Simulation summary

rubidium potassium fluoride (RbKF₃) (#74) by r²SCAN → magnetisation 0.11 T
C₄H₁₂Cl₄S₂Zr (#9) by r2SCAN+rVV10 → formation energy -0.6 eV per atom
Rb2U3Po6 (C2/m) by r2SCAN+rVV10 → formation energy -0.9 eV per atom
LiEuGdSe3 (C2/m) by HSE → calculated band gap 0.9 eV
F₆Ge₂Zn (#15) by r2SCAN+rVV10 shifted to the HSE06 gap → refractive index at 589 nm (along b) 1.58, refractive index at 589 nm (perpendicular to the ab plane) 1.59, refractive index at 589 nm (along a) 1.61
C16H12CuN4O4 (C2/c) by r2SCAN+rVV10 → nearest neighbours (N–H) 1.02 Å, nearest neighbours (C–H) 1.08 Å, nearest neighbours (C–O) 1.25 Å, nearest neighbours (C–N) 1.34 Å, nearest neighbours (C–C) 1.37 Å, nearest neighbours (Cu–O) 1.99 Å
intermetallic TaMnCo₄ (#216) by r²SCAN → electrons per atom (filled shells, Ta 5d) 4.2, band centre from the Fermi level (filled shells, Ta 5d) -2.99 eV, electrons per atom (filled shells, Mn 3d) 5.6, band centre from the Fermi level (filled shells, Mn 3d) -2.74 eV, electrons per atom (filled shells, Co 3d) 7.8, band centre from the Fermi level (filled shells, Co 3d) -2.83 eV
Ac₂MnO₂Se₂ (#115) by r²SCAN → net magnetic moment 0.0 μB per atom
ClCrInO₄ (#12) by r2SCAN shifted to the HSE06 gap → refractive index at 589 nm (at 21° from a) 2.06, refractive index at 589 nm (along b) 2.07, refractive index at 589 nm (at 48° from c) 2.10
AgN₂NaO₄ (#43) by r²SCAN → energy above hull 143 meV/atom, cohesive energy 3.66 eV/atom, density 3.37 g/cm³ [lab value: density = 3.26 g/cm³ (II, 298 K)]
intermetallic WPt₆Cu₅ (#65) by r²SCAN → states at Fermi level with spin-orbit coupling 0.47 per eV per atom, cohesive energy with spin-orbit coupling 5.03 eV/atom
lanthanum cobalt germanide (LaCo₄Ge₄) (#87) by r²SCAN → log moment slope with log volume 1.53, hydrostatic bulk modulus 114 GPa